Computed values

## WO3 (tungstia) (space group Pm-3m), -0.75% biaxial strain in the (110) plane
rVV10 results
remark: without LO-TO splitting
top zone-centre optical mode: 603 1/cm

## rock-salt titanium(III) nitride, +3% uniaxial strain along [001]
PET-OMat-S (machine-learned potential) results
elastic strain energy: 10.78 meV/atom
axial stress under uniaxial loading (tensile positive): 11.46 GPa

## ordered Na0.75Li0.25AlO2 (space group C2), on the lattice of LiCu3Al4O8
r²SCAN results
hole effective mass (harmonic mean over directions): 2.441 m₀

## WSSe (space group P-3m1), -1.5% uniaxial strain along [11-20]
PBE+D3(BJ) results
atomic volume: 18.4 Å3/atom

## Gd2Au2GaSb (space group P-6m2)
GGA-PBEsol results
magnetic moment per atom: 2.36 Bohr magnetons per atom

## ordered Mg0.2Zn0.8O (space group R3m), +2% biaxial strain in the (10-10) plane, other dimensions held
GGA-PBEsol results
hole effective mass (harmonic mean over directions): 0.506 m₀
elastic strain energy: 8.525 meV/atom
average of the two in-plane principal stresses (tension taken as positive): 5.849 GPa

## ordered ZrGe0.5Si0.5O4 (space group I-4), -3% biaxial strain in the (001) plane
GGA-PBEsol results
atomic volume: 9.7 Å3/atom

## ordered Cd0.5Hg0.5Se (space group P3m1), +1.2% uniaxial strain along [1-100]
GGA-PBE results
a: 4.446 Å
cell parameter along the c axis: 7.184 Å
ρ: 6.417 g cm⁻³
avg. NN distance rNN: 2.700 Å
shortest Hg–neighbor distance in the first coordination shell: 2.710 Å
distance from Hg to its farthest first-shell neighbor: 2.719 Å